First-principles data

According to r²SCAN+rVV10, the reaction O-H* + AlMe3 → O-AlMe2* + CH4 (AlMe3 = trimethylaluminium) on Cu2O(100) with bridging OH at an areal density of 5.6/nm², standing in for copper's native oxide (1.43 nm² periodic slab model) has a length of the new Al-O bond in the product of 1.71 Å.
At the r²SCAN+rVV10 level, the reaction O-H* + (O)2AlEt* → (O)3Al* + C2H6 (later ligand exchange; following O-H* + AlEt3 → O-AlEt2* + C2H6 and then O-H* + O-AlEt2* → (O)2AlEt* + C2H6; the grafted Al is bonded to one Al, two O and one OH of the surface) on hydroxylated α-Al2O3(0001), with 15.3 bridging OH per nm² (1.37 nm² cell) shows a length of the new Al-O bond in the product of 1.69 Å.
At the r²SCAN+rVV10 level, the reaction O-AlMe2* + H2O + H2O → O-AlMe(OH)* + CH4 + H2O (co-reactant's ligand exchange; following O-H* + AlMe3 → O-AlMe2* + CH4; the grafted Al is bonded to one O and one OH of the surface) on SiO2(101) surface (α-cristobalite) bearing 4.9 OH/nm² as single silanols (1.63 nm² simulation cell) shows a length of the new Al-O bond in the product of 1.75 Å.
At the r²SCAN+rVV10 level, the reaction AlMe3 → AlMe2* + Me* (dissociative adsorption) on bare monoclinic HfO2(-111) (computational cell spanning 1.31 nm^2) shows a length of the new Al-O bond in the product of 1.87 Å and a length of the new C-Hf bond in the product of 2.25 Å.